First-principles data

trigonal ordered InSe0.75S0.25 [P3m1] / PET-OMat-S+D3(BJ) (machine-learned potential) / formation energy -0.51 eV/atom